DFT results

r²SCAN+rVV10 on rescaled r²SCAN geometries predicts that O at a vacancy trap on the Al sublattice of Mo3Al [Pm-3n, cubic] (O coordinated by 4 Mo, vacancy formation energy included, O referenced to O2 gas and removed Al to elemental Al) (remark: not checked against measurements) has a solution energy without ZPE correction of 1.98 eV and a heat of solution with the ZPE correction calculated in r2SCAN of 2.01 eV.

rev-vdW-DF2 on r²SCAN+rVV10 geometries predicts that one triplet O2 molecule in amorphous SiO2 with one OH group to six Si (modelled as Si36O75H6) (at one cell's lowest site, centred 2.93 Å from the nearest atom of the undisturbed glass, closest contact O to H 2.77 Å) (remark: not checked against measurements; the glass is a bond-switching model; the search can miss sites where the gas takes an electron or reacts) has a solution energy E_sol (gas-phase reference, negative = bound) of -0.19 eV.

DD-PBE0 on r²SCAN geometries gives an extra Co atom in borosilicate glass with four B to 15 Si (charge +2, Fermi level at mid-gap, mean over cells' lowest sites) (remark: not checked against measurements; the glass is a bond-switching model) a solution energy with a gas-phase Co atom as reference of -1.51 eV.

RPBE on r²SCAN geometries predicts that Cu_N in niobium subnitride [P-31m, trigonal] (most favorable crystallographically distinct site, rich conditions limited only by the pure elements or spontaneous vacancies, no other intermetallics or compounds included) (remark: not checked against measurements) has a dissolution energy of Cu from bulk Cu (Nb-rich) of 3.04 eV and a dissolution energy of Cu from bulk Cu (N-rich) of 5.47 eV.